Simulation summary

1. thermal ALD of Rh on Rh(100) from [RhCl(PF3)2]2, then H2O, doses: 10 Pa for 2 s then 100 Pa for 10 s, with 5 s purges: a mean-field microkinetic model on optB88-vdW//rev-vdW-DF2 (worse than guessing on published processes) (remark: this model missed its lab check; saturation is unsure, as dense layers rebuild the surface; no growth of Rh, with solid RhO2 favoured; that may be false, as this functional puts deposition too far uphill) net Rh growth per cycle (200 °C) 0.00 atoms/nm², net Rh growth per cycle (300 °C) 0.025 atoms/nm²
2. RhSi deposition by thermal ALD on (011)-oriented, silicon-terminated RhSi (isostructural with MnP, b < a < c) exposed to RhCl₃ and then Si₂H₆ in each cycle, doses: 10 Pa for 2 s then 100 Pa for 10 s, with 5 s purges: a mean-field microkinetic model on RPBE//rev-vdW-DF2 (worse than guessing on published processes) (remark: this model missed its lab check; growth from the precursor alone may be false; some by-products' volatility is assumed; saturation is unsure, as dense layers rebuild the surface; unlimited, CVD-like growth from an endless supply of gas; the amount may depend on the film's assumed reach) net Rh growth per cycle (100 °C) 6.8 atoms/nm², net Si growth per cycle (100 °C) 6.8 atoms/nm²